Computed values

Formula & Space group & Case & measured & Functional & Remark & Result \\
\hline
monoclinic Sn3AsTe2 & C2/m & - & - & PET-MAD-S 1.6 (machine-learned potential) & - & formation energy -0.18 eV/atom \\
(100) tetragonal Cu2SrSiS4 surface & I-42m & 9.2 Å thick film & - & SG4 & - & electron affinity 3.34 eV \\
monoclinic HgCu2GeSTe3 & Cm & - & - & HSE06 & doubtful: it includes the strain energy of another functional's geometry & formation energy -0.25 eV/atom \\
(100) tetragonal SnZnCs2Te4 surface & I-42m & 4.5 Å thick film & - & r2SCAN & - & electron affinity 3.49 eV \\
AuCu2Zn & I-4m2 & (100) surface, 7.5 Å film & - & r2SCAN & - & work function 4.56 eV \\
monoclinic Ga5In2P3Sb4 & Cm & point defect N_P (next to 4 In), 1/9 substitution & - & HSE06 & - & theoretical gap between filled and empty levels 0.000 eV \\
(0001) rhombohedral Nb3C2 surface & R-3c & 10.0 Å thick film & - & PBEsol & - & surface energy 3.52 J/m2 \\
chalcopyrite zinc silicon phosphide & I-42d & point defect Sc_Zn, 1/8 substitution & - & r2SCAN & doubtful: the moment doesn't fit the electron count, so bands are partly filled on this k-mesh & net spin moment of the cell 0.702 μB; largest spin moment on one atom 0.231 μB \\
rhombohedral In8AuPd6 & R-3 & - & - & r2SCAN & - & density of states within about 0.4 eV of the Fermi level 0.336 states/eV per atom \\
orthorhombic TaSc4PN4 & Immm & - & - & r2SCAN & - & density 5.974 g/cm³; mean distance to the nearest neighbour 2.240 Å; lattice constant a 3.224 Å; lattice constant b 4.724 Å; lattice constant c 16.34 Å; mean distance from N to its 6 nearest neighbours 2.291 Å \\
trigonal VNb2CN2 & P3m1 & point defect S_C (6-fold site), 1/8 substitution & - & HSE06 & - & substitution energy 1.48 eV \\
SiO2 & C2/m & Ga substituting for Si (site 2 of 3), 1 in 12 & undoped SiO2 (amorphous, fused silica): band gap 9.0 eV (298 K) & HSE06 & - & theoretical widest gap near the Fermi level 6.566 eV; theoretical gap between filled and empty levels 0.428 eV; net spin moment of the cell 1 μB; largest spin moment on one atom 0.283 μB \\
orthorhombic BiSbSe3 & Pmn21 & two-dimensional structure, layer count 1 & - & r2SCAN+D3(BJ) & - & formation energy -0.24 eV/atom \\
(100) tetragonal GdKTe4 surface & P4/nbm & 13.5 Å thick film & - & HSE12s & - & theoretical band gap 1.34 eV \\
φ-Al10Mn3 & - & point defect Re_Mn, 1/6 substitution & - & PET-OMat-S (machine-learned potential) & - & substitution energy 0.16 eV \\
(100) orthorhombic Cs2Sb surface & Pnma & 16.0 Å thick film & - & N12 & - & electron affinity 1.10 eV \\